Relaxed structures from a DFT study of B on Ga's site next to Ca on Ga's site in GaN (P63mc)

They can include metastable forms and reference structures, such as a clean host or a free molecule. Learned potentials proposed many of the starting structures, and made any amorphous part.

A periodic cell (BCaGa148N150, net moment 1 μB), relaxed in HSE06:
300
Lattice="15.9242 0 0 -7.9621 13.7908 0 0 0 15.534" pbc="T T T"
Ga 3.086 1.845 0.014
Ga 12.838 1.845 0.014
Ga 4.781 4.582 0.001
Ga 7.962 4.581 -0.001
Ga 11.142 4.582 0.001
Ga -1.691 4.683 0.001
Ga 1.69 4.683 0.001
Ga 6.367 7.336 0
Ga 9.557 7.336 0
Ga -3.198 7.381 0.003
Ga 3.198 7.381 0.003
Ga -4.783 10.11 0
Ga -1.596 10.126 0
Ga 1.595 10.126 0
Ga 4.782 10.11 0
Ga 7.962 10.068 0.005
Ga -6.385 12.808 0.015
Ga 6.384 12.808 0.015
Ga -3.196 12.876 0.006
Ga 0 12.876 0
Ga 3.195 12.876 0.006
B 0 1.192 0.133
N 0 1.401 1.56
N 4.825 4.59 1.947
N 7.962 4.587 1.949
N 11.099 4.59 1.947
N -1.793 4.714 1.881
N 1.792 4.714 1.881
N -3.21 7.394 1.95
N 0 7.363 1.947
N 3.209 7.394 1.95
N -4.779 10.1 1.95
N 4.779 10.1 1.95
N 3.16 1.835 1.953
N 6.364 1.828 1.95
N 9.56 1.828 1.95
N 12.763 1.835 1.953
N 6.373 7.344 1.951
N 9.551 7.344 1.951
N -1.594 10.121 1.952
N 1.593 10.121 1.952
N 7.962 10.079 1.954
N -6.346 12.782 1.953
N 6.346 12.782 1.953
N -3.187 12.867 1.955
N 0 12.871 1.952
N 3.186 12.867 1.955
Ca 0 3.526 2.42
Ga 1.604 0.829 2.532
Ga 14.32 0.829 2.532
Ga 4.769 0.917 2.585
Ga 7.962 0.915 2.586
Ga 11.155 0.917 2.585
Ga 3.223 3.703 2.587
Ga 6.384 3.668 2.593
Ga 9.54 3.668 2.593
Ga 12.701 3.703 2.587
Ga 4.776 6.431 2.582
Ga 7.962 6.424 2.587
Ga 11.147 6.431 2.582
Ga -1.619 6.46 2.584
Ga 1.618 6.46 2.584
Ga -3.187 9.204 2.594
Ga 0 9.197 2.586
Ga 3.186 9.204 2.594
Ga 6.365 9.175 2.591
Ga 9.559 9.175 2.591
Ga -4.756 11.918 2.602
Ga 4.755 11.918 2.602
Ga 7.962 11.906 2.595
Ga -1.589 11.955 2.591
Ga 1.589 11.955 2.591
N 1.571 0.916 4.492
N 4.77 0.918 4.538
N 7.962 0.92 4.541
N 11.154 0.918 4.538
N 14.353 0.916 4.492
N 3.188 3.677 4.541
N 6.372 3.672 4.546
N 9.552 3.672 4.546
N 12.735 3.677 4.541
N -1.596 6.443 4.542
N 1.595 6.443 4.542
N 4.776 6.431 4.539
N 7.962 6.429 4.541
N 11.148 6.431 4.539
N -3.186 9.2 4.547
N 0 9.2 4.54
N 3.186 9.2 4.547
N 6.368 9.188 4.544
N 9.556 9.188 4.544
N -4.776 11.948 4.55
N 4.775 11.948 4.55
N 7.962 11.94 4.542
N -1.593 11.956 4.544
N 1.593 11.956 4.544
N 0 3.669 4.688
Ga 0 1.844 5.207
Ga 3.169 1.839 5.157
Ga 6.366 1.835 5.178
Ga 9.558 1.835 5.178
Ga 12.754 1.839 5.157
Ga -1.583 4.596 5.186
Ga 1.583 4.596 5.186
Ga 4.776 4.593 5.179
Ga 7.962 4.591 5.181
Ga 11.147 4.593 5.179
Ga 6.368 7.347 5.176
Ga 9.556 7.347 5.176
Ga -3.185 7.355 5.176
Ga 0 7.355 5.171
Ga 3.184 7.355 5.176
Ga -4.779 10.11 5.186
Ga -1.592 10.115 5.178
Ga 1.592 10.115 5.178
Ga 4.778 10.11 5.186
Ga 7.962 10.102 5.182
Ga -6.374 12.871 5.168
Ga -3.186 12.873 5.181
Ga 0 12.873 5.18
Ga 3.186 12.873 5.181
Ga 6.373 12.871 5.168
N 3.176 1.835 7.119
N 6.367 1.835 7.133
N 9.557 1.835 7.133
N 12.748 1.835 7.119
N 4.78 4.594 7.133
N 7.962 4.593 7.134
N 11.144 4.594 7.133
N -3.19 7.361 7.13
N 0 7.36 7.129
N 3.19 7.361 7.13
N 6.371 7.352 7.13
N 9.553 7.352 7.13
N -4.781 10.115 7.137
N -1.594 10.118 7.131
N 1.593 10.118 7.131
N 4.781 10.115 7.137
N 7.962 10.112 7.135
N -6.371 12.872 7.124
N -3.188 12.874 7.135
N 0 12.873 7.133
N 3.187 12.874 7.135
N 6.371 12.872 7.124
N 0 1.819 7.158
N -1.609 4.608 7.151
N 1.609 4.608 7.151
Ga 0 3.684 7.737
Ga 1.593 0.914 7.775
Ga 4.769 0.923 7.767
Ga 7.962 0.92 7.769
Ga 11.155 0.923 7.767
Ga 14.33 0.914 7.775
Ga 3.186 3.674 7.768
Ga 6.369 3.675 7.767
Ga 9.554 3.675 7.767
Ga 12.738 3.674 7.768
Ga -1.596 6.443 7.764
Ga 1.595 6.443 7.764
Ga 4.777 6.434 7.763
Ga 7.962 6.432 7.766
Ga 11.147 6.434 7.763
Ga -3.186 9.198 7.764
Ga 0 9.198 7.761
Ga 3.185 9.198 7.764
Ga 6.37 9.19 7.767
Ga 9.554 9.19 7.767
Ga -4.781 11.954 7.767
Ga -1.594 11.955 7.767
Ga 1.593 11.955 7.767
Ga 4.781 11.954 7.767
Ga 7.962 11.953 7.766
N 1.589 0.918 9.729
N 4.767 0.924 9.726
N 7.962 0.923 9.725
N 11.156 0.924 9.726
N 14.335 0.918 9.729
N 0 3.688 9.706
N 3.186 3.668 9.726
N 6.37 3.674 9.721
N 9.554 3.674 9.721
N 12.737 3.668 9.726
N -1.595 6.449 9.717
N 1.595 6.449 9.717
N 4.778 6.434 9.716
N 7.962 6.432 9.719
N 11.146 6.434 9.716
N -3.187 9.202 9.718
N 0 9.206 9.714
N 3.187 9.202 9.718
N 6.37 9.191 9.72
N 9.554 9.191 9.72
N -4.785 11.958 9.725
N -1.595 11.959 9.721
N 1.594 11.959 9.721
N 4.784 11.958 9.725
N 7.962 11.953 9.725
Ga 0 1.855 10.34
Ga -1.595 4.607 10.334
Ga 1.594 4.607 10.334
Ga -3.19 7.363 10.347
Ga 0 7.367 10.344
Ga 3.19 7.363 10.347
Ga 3.173 1.834 10.373
Ga 6.365 1.837 10.359
Ga 9.559 1.837 10.359
Ga 12.751 1.834 10.373
Ga 4.777 4.596 10.351
Ga 7.962 4.593 10.354
Ga 11.146 4.596 10.351
Ga 6.37 7.351 10.354
Ga 9.554 7.351 10.354
Ga -4.781 10.116 10.352
Ga -1.594 10.12 10.352
Ga 1.593 10.12 10.352
Ga 4.781 10.116 10.352
Ga 7.962 10.109 10.352
Ga -6.375 12.876 10.368
Ga -3.188 12.875 10.356
Ga 0 12.874 10.356
Ga 3.188 12.875 10.356
Ga 6.375 12.876 10.368
N 3.147 1.824 12.341
N 6.358 1.832 12.316
N 9.566 1.832 12.316
N 12.776 1.824 12.341
N 0 1.88 12.299
N -1.601 4.618 12.289
N 1.601 4.618 12.289
N 4.776 4.593 12.303
N 7.962 4.589 12.307
N 11.148 4.593 12.303
N 6.37 7.348 12.307
N 9.554 7.348 12.307
N -3.196 7.369 12.298
N 0 7.374 12.293
N 3.196 7.369 12.298
N -4.786 10.121 12.306
N -1.595 10.123 12.306
N 1.595 10.123 12.306
N 4.785 10.121 12.306
N 7.962 10.104 12.306
N -6.383 12.886 12.33
N -3.191 12.876 12.31
N 0 12.874 12.31
N 3.191 12.876 12.31
N 6.383 12.886 12.33
Ga 7.962 0.921 12.947
Ga 0 3.715 12.903
Ga 3.18 3.679 12.929
Ga 6.367 3.674 12.942
Ga 9.557 3.674 12.942
Ga 12.743 3.679 12.929
Ga 4.774 6.433 12.942
Ga 7.962 6.428 12.943
Ga 11.149 6.433 12.942
Ga -1.596 6.462 12.919
Ga 1.596 6.462 12.919
Ga -3.189 9.204 12.938
Ga 0 9.207 12.941
Ga 3.188 9.204 12.938
Ga 6.368 9.185 12.942
Ga 9.555 9.185 12.942
Ga 7.962 11.933 12.948
Ga -4.783 11.957 12.938
Ga -1.596 11.959 12.944
Ga 1.595 11.959 12.944
Ga 4.782 11.957 12.938
Ga 1.532 0.932 12.98
Ga 4.757 0.92 12.955
Ga 11.167 0.92 12.955
Ga 14.392 0.932 12.98
N 0 3.977 14.843
N 4.706 0.925 14.91
N 7.962 0.924 14.901
N 11.217 0.925 14.91
N 3.185 3.659 14.871
N 6.368 3.667 14.891
N 9.555 3.667 14.891
N 12.739 3.659 14.871
N 4.77 6.424 14.895
N 7.962 6.422 14.896
N 11.154 6.424 14.895
N -1.602 6.496 14.862
N 1.601 6.496 14.862
N -3.19 9.214 14.889
N 0 9.218 14.894
N 3.19 9.214 14.889
N 6.364 9.176 14.895
N 9.56 9.176 14.895
N 7.962 11.901 14.9
N -4.787 11.959 14.891
N -1.6 11.968 14.897
N 1.599 11.968 14.897
N 4.786 11.959 14.891
N 1.345 0.934 14.97
N 14.579 0.934 14.97
Ga 6.345 1.833 15.532
Ga 9.579 1.833 15.532
Ga 0 7.378 15.53

A periodic cell (BCaGa148N150, charge -1), relaxed in HSE06:
300
Lattice="15.9242 0 0 -7.9621 13.7908 0 0 0 15.534" pbc="T T T"
Ga 3.07 1.857 0.006
Ga 12.851 1.857 0.006
Ga 4.762 4.585 -0.001
Ga 11.159 4.585 -0.001
Ga 6.363 7.338 0
Ga 9.558 7.338 0
Ga -3.189 7.374 0.001
Ga 3.186 7.374 0.001
Ga -4.784 10.115 0
Ga 4.781 10.115 0
Ga 7.961 10.074 0.004
Ga -6.392 12.828 0.014
Ga 6.39 12.828 0.014
Ga -3.201 12.881 0.004
Ga -0.001 12.88 -0.001
Ga 3.198 12.881 0.004
B -0.001 1.277 0.117
N -0.001 1.376 1.568
N 3.157 1.837 1.949
N 6.363 1.83 1.95
N 9.559 1.83 1.95
N 12.764 1.837 1.949
N 4.827 4.593 1.947
N 7.961 4.588 1.95
N 11.095 4.593 1.947
N -1.809 4.73 1.864
N 1.806 4.73 1.864
N -0.001 7.368 1.944
N 6.372 7.345 1.952
N 9.549 7.345 1.952
N -3.214 7.401 1.951
N 3.212 7.401 1.951
N -4.78 10.101 1.951
N -1.595 10.125 1.953
N 1.592 10.125 1.953
N 4.777 10.101 1.951
N 7.961 10.079 1.955
N -6.344 12.777 1.955
N 6.341 12.777 1.955
N -3.188 12.869 1.956
N -0.001 12.874 1.952
N 3.185 12.869 1.956
Ca -0.001 3.529 2.31
Ga 1.596 0.828 2.526
Ga 14.326 0.828 2.526
Ga 4.762 0.922 2.58
Ga 7.961 0.919 2.584
Ga 11.159 0.922 2.58
Ga 3.213 3.709 2.574
Ga 6.381 3.671 2.59
Ga 9.54 3.671 2.59
Ga 12.708 3.709 2.574
Ga 4.772 6.432 2.579
Ga 7.961 6.425 2.586
Ga 11.15 6.432 2.579
Ga -1.62 6.458 2.572
Ga 1.617 6.458 2.572
Ga -3.188 9.205 2.592
Ga -0.001 9.196 2.582
Ga 3.185 9.205 2.592
Ga 6.363 9.177 2.59
Ga 9.558 9.177 2.59
Ga -4.757 11.919 2.6
Ga 4.755 11.919 2.6
Ga 7.961 11.909 2.591
Ga -1.591 11.958 2.589
Ga 1.589 11.958 2.589
N 1.573 0.912 4.49
N 4.769 0.919 4.536
N 7.961 0.921 4.54
N 11.152 0.919 4.536
N 14.349 0.912 4.49
N 3.189 3.678 4.534
N 6.371 3.673 4.545
N 9.551 3.673 4.545
N 12.733 3.678 4.534
N -1.596 6.445 4.537
N 1.594 6.445 4.537
N 4.775 6.433 4.539
N 7.961 6.43 4.542
N 11.147 6.433 4.539
N -3.187 9.201 4.547
N -0.001 9.202 4.539
N 3.184 9.201 4.547
N 6.366 9.189 4.545
N 9.555 9.189 4.545
N 7.961 11.939 4.542
N -1.594 11.958 4.544
N 1.591 11.958 4.544
N -0.001 3.665 4.633
N -4.775 11.948 4.551
N 4.773 11.948 4.551
Ga 3.166 1.841 5.151
Ga 6.363 1.837 5.176
Ga 9.558 1.837 5.176
Ga 12.756 1.841 5.151
Ga -0.001 1.852 5.184
Ga -1.576 4.591 5.161
Ga 1.573 4.591 5.161
Ga 4.771 4.593 5.175
Ga 7.961 4.592 5.18
Ga 11.15 4.593 5.175
Ga 6.366 7.347 5.175
Ga 9.556 7.347 5.175
Ga -3.183 7.354 5.173
Ga -0.001 7.353 5.166
Ga 3.18 7.354 5.173
Ga -4.779 10.11 5.185
Ga -1.593 10.116 5.176
Ga 1.59 10.116 5.176
Ga 4.776 10.11 5.185
Ga 7.961 10.104 5.181
Ga -6.375 12.873 5.166
Ga -3.188 12.875 5.18
Ga -0.001 12.875 5.178
Ga 3.185 12.875 5.18
Ga 6.372 12.873 5.166
N -0.001 1.823 7.142
N 3.174 1.836 7.115
N 6.365 1.836 7.132
N 9.556 1.836 7.132
N 12.747 1.836 7.115
N -1.606 4.606 7.134
N 1.603 4.606 7.134
N 4.776 4.594 7.132
N 7.961 4.594 7.134
N 11.145 4.594 7.132
N -3.189 7.361 7.129
N -0.001 7.36 7.126
N 3.187 7.361 7.129
N 6.369 7.353 7.13
N 9.552 7.353 7.13
N -4.782 10.116 7.137
N -1.595 10.119 7.131
N 1.592 10.119 7.131
N 4.779 10.116 7.137
N 7.961 10.112 7.135
N -6.372 12.873 7.123
N -3.189 12.875 7.135
N -0.001 12.875 7.133
N 3.186 12.875 7.135
N 6.37 12.873 7.123
Ga -0.001 3.684 7.736
Ga 1.589 0.919 7.771
Ga 4.766 0.925 7.766
Ga 7.961 0.922 7.769
Ga 11.156 0.925 7.766
Ga 14.333 0.919 7.771
Ga 3.177 3.676 7.765
Ga 6.366 3.676 7.766
Ga 9.555 3.676 7.766
Ga 12.744 3.676 7.765
Ga -1.595 6.437 7.762
Ga 1.592 6.437 7.762
Ga 4.774 6.434 7.762
Ga 7.961 6.433 7.766
Ga 11.148 6.434 7.762
Ga -3.186 9.196 7.765
Ga -0.001 9.196 7.761
Ga 3.183 9.196 7.765
Ga 6.368 9.191 7.767
Ga 9.553 9.191 7.767
Ga -4.783 11.956 7.768
Ga -1.595 11.956 7.767
Ga 1.592 11.956 7.767
Ga 4.78 11.956 7.768
Ga 7.961 11.955 7.766
N 1.586 0.921 9.724
N 4.766 0.926 9.724
N 7.961 0.924 9.724
N 11.156 0.926 9.724
N 14.336 0.921 9.724
N -0.001 3.687 9.698
N 3.18 3.672 9.724
N 6.367 3.676 9.72
N 9.554 3.676 9.72
N 12.742 3.672 9.724
N -1.595 6.443 9.716
N 1.592 6.443 9.716
N 4.776 6.435 9.715
N 7.961 6.434 9.719
N 11.145 6.435 9.715
N -3.188 9.202 9.717
N -0.001 9.205 9.714
N 3.185 9.202 9.717
N 6.369 9.192 9.72
N 9.553 9.192 9.72
N -4.786 11.959 9.724
N -1.596 11.96 9.721
N 1.593 11.96 9.721
N 4.783 11.959 9.724
N 7.961 11.954 9.724
Ga -3.187 7.359 10.349
Ga -0.001 7.363 10.346
Ga 3.184 7.359 10.349
Ga 3.168 1.837 10.374
Ga 6.362 1.839 10.36
Ga 9.559 1.839 10.36
Ga 12.753 1.837 10.374
Ga -0.001 1.863 10.355
Ga -1.584 4.601 10.358
Ga 1.582 4.601 10.358
Ga 4.771 4.596 10.352
Ga 7.961 4.594 10.355
Ga 11.151 4.596 10.352
Ga 6.367 7.351 10.355
Ga 9.555 7.351 10.355
Ga -4.781 10.117 10.354
Ga -1.594 10.119 10.354
Ga 1.592 10.119 10.354
Ga 4.778 10.117 10.354
Ga 7.961 10.112 10.354
Ga -6.377 12.882 10.369
Ga -3.191 12.877 10.357
Ga -0.001 12.876 10.358
Ga 3.188 12.877 10.357
Ga 6.374 12.882 10.369
N 3.147 1.826 12.336
N 6.357 1.834 12.315
N 9.565 1.834 12.315
N 12.774 1.826 12.336
N -0.001 1.883 12.298
N -1.59 4.61 12.304
N 1.587 4.61 12.304
N 4.774 4.595 12.301
N 7.961 4.59 12.307
N 11.147 4.595 12.301
N 6.368 7.35 12.307
N 9.553 7.35 12.307
N -3.195 7.368 12.297
N -0.001 7.375 12.291
N 3.192 7.368 12.297
N -4.786 10.122 12.306
N -1.596 10.124 12.306
N 1.594 10.124 12.306
N 4.783 10.122 12.306
N 7.961 10.106 12.306
N -6.383 12.888 12.329
N -3.192 12.877 12.31
N -0.001 12.876 12.31
N 3.19 12.877 12.31
N 6.381 12.888 12.329
Ga 7.961 0.924 12.948
Ga 3.171 3.683 12.935
Ga 6.363 3.677 12.944
Ga 9.559 3.677 12.944
Ga 12.75 3.683 12.935
Ga 4.77 6.433 12.943
Ga 7.961 6.43 12.944
Ga 11.152 6.433 12.943
Ga -1.593 6.453 12.931
Ga 1.59 6.453 12.931
Ga -3.189 9.202 12.941
Ga -0.001 9.204 12.943
Ga 3.186 9.202 12.941
Ga 6.367 9.187 12.943
Ga 9.555 9.187 12.943
Ga 7.961 11.939 12.95
Ga -4.786 11.961 12.941
Ga -1.598 11.96 12.945
Ga 1.595 11.96 12.945
Ga 4.783 11.961 12.941
Ga 1.525 0.941 12.986
Ga 4.752 0.924 12.956
Ga 11.17 0.924 12.956
Ga 14.396 0.941 12.986
Ga -0.001 3.703 13.045
N 4.704 0.93 14.91
N 7.961 0.929 14.901
N 11.217 0.93 14.91
N 3.18 3.668 14.871
N 6.364 3.672 14.892
N 9.557 3.672 14.892
N 12.742 3.668 14.871
N 4.77 6.429 14.895
N 7.961 6.425 14.896
N 11.151 6.429 14.895
N -1.608 6.502 14.865
N 1.605 6.502 14.865
N -3.194 9.218 14.891
N -0.001 9.224 14.894
N 3.191 9.218 14.891
N 6.364 9.178 14.895
N 9.558 9.178 14.895
N 7.961 11.902 14.9
N -4.791 11.963 14.893
N -1.602 11.972 14.898
N 1.599 11.972 14.898
N 4.789 11.963 14.893
N 1.351 0.931 14.97
N 14.57 0.931 14.97
N -0.001 3.767 14.953
Ga 6.34 1.838 15.53
Ga 9.582 1.838 15.53
Ga -1.602 4.646 15.5
Ga 1.6 4.646 15.5
Ga 7.961 4.583 15.532
Ga -0.001 7.37 15.521
Ga -1.598 10.126 15.532
Ga 1.595 10.126 15.532

A periodic cell (BCaGa148N150, net moment 1 μB), relaxed in DD-r2SCAN (18.4% exact exchange):
300
Lattice="15.8551 0 0 -7.9275 13.7309 0 0 0 15.4707" pbc="T T T"
Ga 3.073 1.836 0.013
Ga 12.781 1.836 0.013
Ga 4.761 4.561 0.001
Ga 7.927 4.561 -0.001
Ga 11.093 4.561 0.001
Ga -1.684 4.66 0.002
Ga 1.683 4.66 0.002
Ga -3.184 7.347 0.003
Ga 3.182 7.347 0.003
Ga 6.339 7.304 0
Ga 9.515 7.304 0
Ga 7.927 10.024 0.005
Ga -4.762 10.065 0
Ga -1.589 10.081 0
Ga 1.588 10.081 0
Ga 4.761 10.065 0
Ga -6.356 12.752 0.014
Ga -3.182 12.819 0.006
Ga -0.001 12.82 0
Ga 3.18 12.819 0.006
Ga 6.354 12.752 0.014
B -0.001 1.188 0.131
N -0.001 1.392 1.556
N 3.146 1.827 1.944
N 6.336 1.82 1.942
N 9.518 1.82 1.942
N 12.708 1.827 1.944
N 4.804 4.569 1.939
N 7.927 4.566 1.941
N 11.05 4.569 1.939
N -1.79 4.696 1.872
N 1.788 4.696 1.872
N -0.001 7.331 1.939
N 6.345 7.311 1.942
N 9.509 7.311 1.942
N -3.196 7.362 1.942
N 3.195 7.362 1.942
N 7.927 10.034 1.945
N -4.759 10.056 1.941
N -1.587 10.077 1.944
N 1.586 10.077 1.944
N 4.757 10.056 1.941
N -6.319 12.726 1.944
N 6.317 12.726 1.944
N -3.173 12.811 1.947
N -0.001 12.815 1.943
N 3.172 12.811 1.947
Ca -0.001 3.509 2.411
Ga 1.597 0.825 2.523
Ga 14.257 0.825 2.523
Ga 4.748 0.912 2.575
Ga 7.927 0.911 2.576
Ga 11.106 0.912 2.575
Ga 3.209 3.685 2.578
Ga 6.356 3.652 2.582
Ga 9.497 3.652 2.582
Ga 12.644 3.685 2.578
Ga -1.612 6.432 2.574
Ga 1.61 6.432 2.574
Ga 4.755 6.402 2.572
Ga 7.927 6.395 2.577
Ga 11.099 6.402 2.572
Ga 6.337 9.135 2.581
Ga 9.517 9.135 2.581
Ga -3.173 9.164 2.584
Ga -0.001 9.157 2.576
Ga 3.172 9.164 2.584
Ga -4.736 11.865 2.591
Ga -1.583 11.903 2.581
Ga 1.582 11.903 2.581
Ga 4.734 11.865 2.591
Ga 7.927 11.854 2.584
N 1.564 0.911 4.473
N 4.749 0.914 4.519
N 7.927 0.915 4.522
N 11.105 0.914 4.519
N 14.29 0.911 4.473
N 3.174 3.661 4.522
N 6.344 3.655 4.527
N 9.51 3.655 4.527
N 12.679 3.661 4.522
N -1.589 6.415 4.524
N 1.588 6.415 4.524
N 4.755 6.403 4.52
N 7.927 6.401 4.523
N 11.099 6.403 4.52
N 6.34 9.148 4.525
N 9.514 9.148 4.525
N -3.173 9.159 4.528
N -0.001 9.159 4.521
N 3.172 9.159 4.528
N -4.755 11.896 4.531
N -1.587 11.904 4.525
N 1.585 11.904 4.525
N 4.754 11.896 4.531
N 7.927 11.887 4.523
N -0.001 3.654 4.674
Ga 3.155 1.831 5.137
Ga 12.699 1.831 5.137
Ga -6.347 12.814 5.147
Ga 6.345 12.814 5.147
Ga -0.001 1.836 5.186
Ga 6.337 1.827 5.157
Ga 9.516 1.827 5.157
Ga -1.578 4.577 5.165
Ga 1.577 4.577 5.165
Ga 4.756 4.573 5.158
Ga 7.927 4.571 5.16
Ga 11.098 4.573 5.158
Ga -3.172 7.323 5.155
Ga -0.001 7.323 5.151
Ga 3.171 7.323 5.155
Ga 6.34 7.315 5.155
Ga 9.514 7.315 5.155
Ga -4.759 10.065 5.165
Ga -1.586 10.071 5.157
Ga 1.584 10.071 5.157
Ga 4.757 10.065 5.165
Ga 7.927 10.058 5.161
Ga -3.173 12.816 5.161
Ga -0.001 12.817 5.159
Ga 3.171 12.816 5.161
N -0.001 1.81 7.128
N 3.162 1.826 7.09
N 6.339 1.826 7.104
N 9.515 1.826 7.104
N 12.692 1.826 7.09
N -1.603 4.588 7.122
N 1.602 4.588 7.122
N 4.759 4.573 7.104
N 7.927 4.573 7.105
N 11.095 4.573 7.104
N -3.177 7.329 7.101
N -0.001 7.328 7.1
N 3.176 7.329 7.101
N 6.343 7.32 7.1
N 9.511 7.32 7.1
N -4.761 10.071 7.107
N -1.587 10.074 7.102
N 1.586 10.074 7.102
N 4.759 10.071 7.107
N 7.927 10.068 7.105
N -6.344 12.816 7.095
N -3.174 12.817 7.106
N -0.001 12.817 7.104
N 3.173 12.817 7.106
N 6.343 12.816 7.095
Ga 1.586 0.91 7.744
Ga 4.748 0.918 7.735
Ga 7.927 0.916 7.738
Ga 11.106 0.918 7.735
Ga 14.268 0.91 7.744
Ga -0.001 3.668 7.706
Ga 3.171 3.657 7.736
Ga 6.341 3.658 7.736
Ga 9.512 3.658 7.736
Ga 12.682 3.657 7.736
Ga -1.589 6.415 7.733
Ga 1.588 6.415 7.733
Ga 4.756 6.405 7.732
Ga 7.927 6.404 7.734
Ga 11.098 6.405 7.732
Ga 6.342 9.149 7.735
Ga 9.512 9.149 7.735
Ga -3.172 9.157 7.733
Ga -0.001 9.158 7.73
Ga 3.171 9.157 7.733
Ga -4.761 11.902 7.736
Ga -1.587 11.903 7.736
Ga 1.586 11.903 7.736
Ga 4.76 11.902 7.736
Ga 7.927 11.9 7.734
N 1.582 0.913 9.689
N 4.746 0.919 9.686
N 7.927 0.918 9.685
N 11.107 0.919 9.686
N 14.272 0.913 9.689
N -0.001 3.671 9.666
N 3.172 3.652 9.687
N 6.342 3.657 9.681
N 9.512 3.657 9.681
N 12.682 3.652 9.687
N -1.589 6.421 9.677
N 1.587 6.421 9.677
N 4.757 6.406 9.676
N 7.927 6.404 9.679
N 11.097 6.406 9.676
N -3.174 9.162 9.678
N -0.001 9.165 9.675
N 3.173 9.162 9.678
N 6.342 9.15 9.68
N 9.512 9.15 9.68
N -4.764 11.905 9.685
N -1.588 11.906 9.681
N 1.587 11.906 9.681
N 4.763 11.905 9.685
N 7.927 11.9 9.685
Ga -0.001 1.846 10.297
Ga 3.159 1.825 10.331
Ga 6.337 1.828 10.317
Ga 9.517 1.828 10.317
Ga 12.695 1.825 10.331
Ga -1.588 4.586 10.292
Ga 1.587 4.586 10.292
Ga 4.756 4.575 10.309
Ga 7.927 4.573 10.312
Ga 11.097 4.575 10.309
Ga -3.177 7.33 10.306
Ga -0.001 7.335 10.302
Ga 3.176 7.33 10.306
Ga 6.342 7.318 10.312
Ga 9.512 7.318 10.312
Ga -4.761 10.071 10.31
Ga -1.587 10.075 10.31
Ga 1.586 10.075 10.31
Ga 4.759 10.071 10.31
Ga 7.927 10.065 10.31
Ga -6.348 12.819 10.325
Ga -3.175 12.818 10.313
Ga -0.001 12.818 10.314
Ga 3.174 12.818 10.313
Ga 6.346 12.819 10.325
N -0.001 1.87 12.248
N -1.594 4.597 12.239
N 1.593 4.597 12.239
N -3.183 7.335 12.248
N -0.001 7.341 12.243
N 3.181 7.335 12.248
N 3.134 1.816 12.289
N 6.33 1.823 12.265
N 9.524 1.823 12.265
N 12.72 1.816 12.289
N 4.755 4.573 12.253
N 7.927 4.569 12.256
N 11.099 4.573 12.253
N 6.342 7.315 12.257
N 9.512 7.315 12.257
N -4.765 10.075 12.255
N -1.589 10.078 12.255
N 1.588 10.078 12.255
N 4.764 10.075 12.255
N 7.927 10.059 12.255
N -6.356 12.828 12.279
N -3.178 12.819 12.259
N -0.001 12.818 12.259
N 3.176 12.819 12.259
N 6.354 12.828 12.279
Ga 1.527 0.926 12.926
Ga 4.736 0.915 12.902
Ga 7.927 0.916 12.894
Ga 11.118 0.915 12.902
Ga 14.327 0.926 12.926
Ga -0.001 3.695 12.85
Ga 3.166 3.662 12.876
Ga 6.339 3.657 12.889
Ga 9.515 3.657 12.889
Ga 12.687 3.662 12.876
Ga -1.59 6.432 12.867
Ga 1.588 6.432 12.867
Ga 4.753 6.404 12.889
Ga 7.927 6.399 12.891
Ga 11.101 6.404 12.889
Ga 6.34 9.145 12.889
Ga 9.514 9.145 12.889
Ga -3.175 9.163 12.886
Ga -0.001 9.166 12.889
Ga 3.174 9.163 12.886
Ga -4.762 11.904 12.885
Ga -1.589 11.906 12.891
Ga 1.588 11.906 12.891
Ga 4.761 11.904 12.885
Ga 7.927 11.881 12.895
N 4.686 0.92 14.849
N 7.927 0.92 14.839
N 11.167 0.92 14.849
N 3.172 3.642 14.81
N 6.34 3.65 14.83
N 9.513 3.65 14.83
N 12.682 3.642 14.81
N -0.001 3.952 14.785
N 4.748 6.395 14.834
N 7.927 6.393 14.835
N 11.105 6.395 14.834
N -1.595 6.464 14.802
N 1.593 6.464 14.802
N 6.336 9.136 14.834
N 9.518 9.136 14.834
N -3.176 9.173 14.828
N -0.001 9.177 14.833
N 3.175 9.173 14.828
N 7.927 11.85 14.839
N -4.766 11.906 14.83
N -1.593 11.915 14.836
N 1.592 11.915 14.836
N 4.764 11.906 14.83
N 1.343 0.929 14.906
N 14.511 0.929 14.906
Ga 6.317 1.824 15.469
Ga 9.537 1.824 15.469
Ga -0.001 7.344 15.466
